Calculated properties

crystal, symmetry, method, result
KCuSbBr6, C2, r2SCAN+rVV10, nearest neighbours (Cu–Br) 2.44 Å; nearest neighbours (Sb–Br) 2.68 Å; nearest neighbours (K–Br) 3.22 Å
Ag14AuIn, Amm2, DFT-r2SCAN, states at Fermi level with spin-orbit coupling 0.26 per eV per atom
Ca2Pt3AuSn4, P-4m2, DFT-r2SCAN, interband ε2 (0.5 eV) 73; interband ε2 (0.75 eV) 50; interband ε2 (1 eV) 29; interband ε2 (1.25 eV) 22; interband ε2 (1.5 eV) 18; interband ε2 (2 eV) 14
Sc5PdGa2, I4/mcm, DFT-r2SCAN, permittivity at 633 nm (ε1) -5.5; permittivity at 633 nm (ε2) 14
Hf3Co8Ni, R3m, DFT-r2SCAN, field gradient Vzz (Ni) -0.29 ×10²¹ V/m²; field gradient's asymmetry (Ni) 0.00; quadrupole coupling size (Ni) 1.12 MHz; highest NQR line (Ni) 0.559 MHz
Mo3Se4, R-3, DFT-r2SCAN, elastic constant (C15) -7.7 GPa
C10H14O, Cmc2_1, r2SCAN+rVV10, formation energy -0.19 eV/atom
Y4SbTe2S, P2/m, r2SCAN+rVV10, "electrons per atom (filled shells, Y 4d) 2.2; band centre from the Fermi level (filled shells, Y 4d) -3.35 eV; electrons per atom (filled shells, Sb 5s) 1.4; band centre from the Fermi level (filled shells, Sb 5s) -10.11 eV; electrons per atom (filled shells, Sb 5p) 3.8; band centre from the Fermi level (filled shells, Sb 5p) -3.14 eV"
CaCuAl4, Cmcm, DFT-r2SCAN, plasma frequency 4.68 eV; rms Fermi velocity 7.65 ×10⁵ m/s; resistivity times mean free path 18.6 ×10⁻¹⁶ Ω m²; lowest plasma frequency 3.60 eV; highest plasma frequency 5.61 eV; resistivity times mean free path along best axis 13.7 ×10⁻¹⁶ Ω m²
Pd4Au2Zn3, C2/m, DFT-r2SCAN, permittivity at 633 nm (ε1) -8.9; permittivity at 633 nm (ε2) 13
Eu2Zn2P3, C2/m, DFT-r2SCAN, bulk modulus 66 GPa
Y3In2Ga3O12 garnet, -, DFT-r2SCAN, field gradient Vzz (Ga) -4.88 ×10²¹ V/m²; field gradient's asymmetry (Ga) 0.00; quadrupole coupling size (Ga) 20.2 MHz; highest NQR line (Ga) 10.1 MHz; field gradient Vzz (O) 5.61 ×10²¹ V/m²; field gradient's asymmetry (O) 0.55